Computed values

formula & space group & system & method & remark & ΔE_sub [eV] \\
\hline
TaWSe₄ & P-6m2 & point defect Mo_{W}, 1 out of 4 & PET-MAD-S 1.6 (machine-learned potential) & doubtful: it includes the strain energy of another functional's geometry & -0.40 \\